Simulation summary

| formula | symmetry | case | functional | remark | surface energy γ [J m⁻²] | measured |
|---|---|---|---|---|---|---|
| (11-20) GeSi3C3Sn surface | R3m, #160 | slab thickness = 8.4 Å | DFT-r2SCAN | doubtful: it includes the strain energy of another functional's geometry | 1.04 | - |
| (110) cubic lithium iodide surface | - | slab thickness = 6.3 Å | LAK | doubtful: it includes the strain energy of another functional's geometry | 0.25 | - |
| (110) ordered Hf0.5Zr0.5O2 surface | I4_1/a, #88 | slab thickness = 7.1 Å | RPBE | doubtful: it includes the strain energy of another functional's geometry | 0.79 | - |
| (110) PtAgCu2 surface | Pmm2, #25 | slab thickness = 4.4 Å | DFT (LDA) | doubtful: it includes the strain energy of another functional's geometry | 1.89 | - |
| thortveitite (scandium disilicate) | - | (110) facet, slab thickness = 15.4 Å | DFT-PBEsol | doubtful: it includes the strain energy of another functional's geometry | 1.10 | - |
| Ta2NbN3 | P-62m | (10-10) surface, 18.0 Å film | DFT-PBE | doubtful: it includes the strain energy of another functional's geometry | 3.23 | - |
| (100) PNbS4 surface | I-4, #82 | slab thickness = 14.1 Å | DFT-PBE | doubtful: it includes the strain energy of another functional's geometry | -0.13 | - |
| (001) W2MoSiGe5 surface | C2, #5 | slab thickness = 13.5 Å | RPBE | doubtful: it includes the strain energy of another functional's geometry | 0.91 | - |
| (11-20) CoCu3Al2 surface | R-3m, #166 | slab thickness = 3.9 Å | DFT-PBEsol | - | 1.22 | - |
| (0001) trigonal tellurium surface | - | slab thickness = 15.9 Å | PET-MAD-S 1.6 (machine-learned potential) | - | 0.50 | - |
| Pt2Mo-type VNi2 | Immm | (110) surface, 10.2 Å film | MEAM (force field) | - | 2.00 | - |
| (100) ScGaO3 surface | C2/m, #12 | slab thickness = 18.8 Å | DFT-PBEsol | - | 0.61 | - |
| Ta2NbGe6 | C222 | (001) surface, 6.8 Å film | PET-OMAD-S (machine-learned potential) | - | 1.81 | - |
| HfSnS4 | Imma | (110) surface, 10.3 Å film | optB88-vdW | doubtful: it includes the strain energy of another functional's geometry | 0.51 | - |
| CdMnTe2 | P-3m1 | (11-20) surface, 8.3 Å film | PET-OMat-S (machine-learned potential) | - | 0.06 | - |
| Sc3In2N5 | C2/m | (100) surface, 4.6 Å film | DFT-PBEsol | - | 2.39 | - |
| (100) KAgTe surface | P4/nmm, #129 | slab thickness = 9.4 Å | DFT-PBEsol | - | 0.30 | - |
| YSc2N3 | P-3m1 | (10-10) surface, 11.3 Å film | DFT-PBEsol | - | 3.12 | - |
| (11-20) InAlPSb surface | R3m, #160 | slab thickness = 6.3 Å | PET-OMAD-S (machine-learned potential) | - | 0.50 | - |
| (010) ordered InAs0.5Sb0.5 surface | Cm, #8 | slab thickness = 8.5 Å | DFT-PBEsol | - | 0.44 | - |
| (11-20) tantalum carbide surface | P6_3mc, #186 | slab thickness = 8.6 Å | DFT-PBEsol | doubtful: it includes the strain energy of another functional's geometry | 2.52 | TaC (phase not stated): mean surface energy 1.29 J/m² (1373 K) |
| (110) rock-salt titanium nitride surface | Fm-3m, #225 | slab thickness = 8.9 Å | WC | doubtful: it includes the strain energy of another functional's geometry | 2.92 | - |
| TiTaC2 | R-3m | (11-20) surface, 7.7 Å film | DFT-PBE | doubtful: it includes the strain energy of another functional's geometry | 3.59 | - |
| (110) zinc-blende indium bismuthide surface | - | slab thickness = 4.8 Å | DFT-PBE | - | 0.22 | - |
| (100) BaCdSbF surface | P4/nmm, #129 | slab thickness = 7.0 Å | r2SCAN+D3(BJ) | doubtful: it includes the strain energy of another functional's geometry | 0.71 | - |
| (110) beta-cristobalite silica surface | I-42d, #122 | slab thickness = 10.7 Å | PET-OMAD-S (machine-learned potential) | - | 2.00 | SiO2 (amorphous): mean surface energy 0.26 J/m² (296 K, total surface energy (enthalpy), heat of solution) |
| BaPb | Cmcm | (100) surface, 10.6 Å film | DFT-PBEsol | - | 0.69 | - |
| (100) CuMgS2 surface | C2/m, #12 | slab thickness = 6.7 Å | RPBE | doubtful: it includes the strain energy of another functional's geometry | 0.32 | - |
| half-Heusler MnCoSb | F-43m | (110) surface, 6.2 Å film | MACE-MPA-0 (machine-learned potential) | - | 1.14 | - |
| C54 TiGe2 | Fddd | (100) surface, 4.9 Å film | PET-OMat-S (machine-learned potential) | - | 0.92 | - |
| (100) orthorhombic tungsten phosphide surface | - | slab thickness = 8.5 Å | DFT (LDA) | - | 2.65 | - |
| NaAs | P212121 | (100) surface, 11.8 Å film | DFT-PBEsol | - | 0.54 | - |